Q: What does r2SCAN give for the (021) facet of B33 HfNi (Cmcm, No. 63) (a half-occupied layer of Ni termination above Ni and, on the other side, a half-occupied layer of Ni termination above Hf)?
A: The mean surface energy is 2.51 J/m² and the mean tensile surface stress averaged over directions is 1.0 N/m.